Calculated properties

r²SCAN predicts that GaNb2Si3 (C2) has a net magnetization of 0.0 μ_B/atom.

r²SCAN predicts that the (100) surface of AgCu2Se2 (P-421m) has an electron work function of 5.2 eV.

r²SCAN gives YMnFeO4 (P2/m) a shear modulus of elasticity of 55 GPa and a Young's modulus of 147 GPa.

derived from HSE06, and from a hydrogen-like model (on r²SCAN's band mass), and from the study of a defect (r²SCAN, against HSE06's band edges) predicts that substitutional Zn on the Cu site (Zn(Cu)) in HfGaCuS4 (P4_122) has an ionised-donor formation energy ΔE_f at the CB minimum of 0.39 eV.

r²SCAN gives Ca4IrIn (F-43m) a mean atomic volume of 29 Å3/atom.

r²SCAN gives a (001)-oriented GaIr4Sc5 surface (Pmma) an electron work function of 4.2 eV.

r²SCAN predicts that Ni3Ca4O10 (Pbca) has a formation energy of -2.0 eV atom⁻¹.

r²SCAN+U gives Cu2VO4 (I41/amd) a B_0 of 87 GPa.

r²SCAN gives CuLiSi2B12 (P-1) a mean atomic volume of 9 Å3/atom.

r²SCAN predicts that MgB2C2 (P-3m1) has a calculated density of 3.15 g/cm3 and a cohesive energy (E_coh) of 5.88 eV atom⁻¹.

r²SCAN predicts that a (02-21)-oriented Ir4Ge3Sb6Se3 surface (R-3) (remark: on (02−21), next to Ir) has an activation barrier E_a for H2(ads) dissociation calculated with the r2SCAN functional of 0.00 eV and a r2SCAN energy of H2 fragments coadsorbed on neighboring sites of -1.29 eV.

r²SCAN+D4 predicts that Y3SiTe6 (C2/m) (element: Te) has an energy to create one tellurium vacancy on a crystal facet of 2.33 eV.

HSE gives Mg4TeSe3 (I-42m) a theoretical E_g (direct) of 3.30 eV.

r²SCANh gives Al4CO4 (P2_1) a theoretical bandgap energy of 3.6 eV.

r²SCAN+rVV10 predicts that Ga2ScLuSrOS6 (P312) has a net magnetization of 0.0 μ_B/atom.

r²SCAN+D4 gives Pt5Te6 (R-3m) a net magnetization of 0.0 μ_B/atom.

r²SCAN gives PbBe6Ge5P12 (P1) a shear modulus of elasticity of 66 GPa and a Young's modulus of 158 GPa.

r²SCAN predicts that the (001) surface of KSi8As3 (P21/m) (remark: on (001), O next to K, H to As) has an activation barrier E_a for H2O(ads) dissociation calculated with the r2SCAN functional of 0.74 eV and an energy of the H2O dissociation transition state with the r2SCAN functional of -0.07 eV.

r²SCAN gives a (110)-oriented MnKTe2 surface (I-4m2) a surface energy γ of 0.1 J m⁻².

r²SCAN+U, scaled to measurement gives CaSnTeO6 (P312) a Mn²⁺ emission energy (r2SCAN+U) of 2.44 eV.

r²SCAN predicts that Nb34Ca6C39 (I4/m) has a calculated density of 6.90 g/cm3, a cohesive energy (E_coh) of 7.19 eV atom⁻¹ and a total density of states (TDOS) at E_F of 0.292 per eV per atom.

optB86b-vdW predicts that WAs2Te2 (P3m1) has a theoretical bandgap energy of 0.6 eV.

r²SCAN+U, scaled to measurement predicts that Cd2Ag2P3S9 (R32) has a Mn²⁺ emission energy (r2SCAN+U) of 1.50 eV.

r²SCAN predicts that V2CuO6 (P-1) has a shear modulus of elasticity of 24 GPa and a Young's modulus of 60 GPa.